Simulation summary

Formula; Space group; System; Method; Remark; Result
ZnGePSb; Pmm2, No. 25; -; revPBE; -; "DOS near EF (about ±0.2 eV) 0.173 states/eV per atom; average Fermi velocity 3.666 10⁵ m/s"
Ga2NP; P3m1; -2.4% biaxial strain in the (0001) plane; DFT-PBEsol; -; "DOS near EF (about ±0.2 eV) 0.089 states/eV per atom; ΔE vs. the undeformed cell 13.78 meV per atom; ⟨σ∥⟩ (tension positive) -6.061 GPa"
β′-RuNb; -; -; revPBE; -; "DOS near EF (about ±0.2 eV) 1.158 states/eV per atom; average Fermi velocity 4.674 10⁵ m/s"
Pt4NaSb2; R-3m, No. 166; -; MS2; doubtful; DOS near EF (about ±0.2 eV) 0.506 states/eV per atom